{"formula": "AgPt5Si", "sg": "P4/mmm", "xc": "PBEsol+SOC", "energy below which phonons contribute half of the electrical resistivity at 77 K [meV]": 10}
{"formula": "OZn2Zr4", "sg": "C2/m", "xc": "r²SCAN", "energy below which phonons contribute half of the electrical resistivity at 77 K [meV]": 13}
{"formula": "As2BaPt", "sg": "Cmcm", "xc": "PBEsol+SOC", "energy below which phonons contribute half of the electrical resistivity at 77 K [meV]": 10}
{"formula": "AgSY2", "sg": "Cmcm", "xc": "r²SCAN", "energy below which phonons contribute half of the electrical resistivity at 77 K [meV]": 11}
{"formula": "ordered NiGe0.5Si0.5", "sg": "Pmn21", "xc": "r²SCAN", "energy below which phonons contribute half of the electrical resistivity at 77 K [meV]": 15}
{"formula": "GeMoZr", "sg": "Pnma", "xc": "r²SCAN", "energy below which phonons contribute half of the electrical resistivity at 77 K [meV]": 18}
{"formula": "B4V3", "sg": "Immm", "xc": "r²SCAN", "energy below which phonons contribute half of the electrical resistivity at 77 K [meV]": 35}
{"formula": "LaIrSi", "sg": "P213", "xc": "r²SCAN", "energy below which phonons contribute half of the electrical resistivity at 77 K [meV]": 8.2}
{"formula": "CoTe2 (cobalt ditelluride)", "sg": "P-3m1", "xc": "r²SCAN", "energy below which phonons contribute half of the electrical resistivity at 77 K [meV]": 9.3}
{"formula": "SrPd2SnSi", "sg": "P4/nmm", "xc": "r²SCAN", "energy below which phonons contribute half of the electrical resistivity at 77 K [meV]": 6.9}
{"formula": "N4OTi8", "sg": "P-4m2", "xc": "r²SCAN", "energy below which phonons contribute half of the electrical resistivity at 77 K [meV]": 16}
{"formula": "Al2Ga2La", "sg": "I4/mmm", "xc": "r²SCAN", "energy below which phonons contribute half of the electrical resistivity at 77 K [meV]": 12}
{"formula": "BiMgPd", "sg": "F-43m", "xc": "r²SCAN", "energy below which phonons contribute half of the electrical resistivity at 77 K [meV]": 10}
{"formula": "bcc elemental magnesium", "xc": "r²SCAN", "energy below which phonons contribute half of the electrical resistivity at 77 K [meV]": 5.3}
{"formula": "CaCoSi", "sg": "P4/nmm", "xc": "r²SCAN", "energy below which phonons contribute half of the electrical resistivity at 77 K [meV]": 12}
{"formula": "Ga3Mo2Zn9", "sg": "P-3m1", "xc": "r²SCAN", "energy below which phonons contribute half of the electrical resistivity at 77 K [meV]": 14}
{"formula": "CaP2Rh2", "sg": "I4/mmm", "xc": "r²SCAN", "energy below which phonons contribute half of the electrical resistivity at 77 K [meV]": 15}
{"formula": "Au4CaMg2", "sg": "I4/mmm", "xc": "r²SCAN", "energy below which phonons contribute half of the electrical resistivity at 77 K [meV]": 6.9}
{"formula": "AlHfIr2", "sg": "I4/mmm", "xc": "r²SCAN", "energy below which phonons contribute half of the electrical resistivity at 77 K [meV]": 8.1}
{"formula": "Sc3As2", "sg": "Pnma", "xc": "r²SCAN", "energy below which phonons contribute half of the electrical resistivity at 77 K [meV]": 16}
{"formula": "Ge3Ti5", "sg": "P63/mcm", "xc": "r²SCAN", "energy below which phonons contribute half of the electrical resistivity at 77 K [meV]": 17}
{"formula": "HfTa2", "sg": "P63/mmc", "xc": "r²SCAN", "energy below which phonons contribute half of the electrical resistivity at 77 K [meV]": 9.4}
{"formula": "B4NbSc", "sg": "Immm", "xc": "r²SCAN", "energy below which phonons contribute half of the electrical resistivity at 77 K [meV]": 27}
{"formula": "L12 Pd3Y", "sg": "Pm-3m", "xc": "r²SCAN", "energy below which phonons contribute half of the electrical resistivity at 77 K [meV]": 13}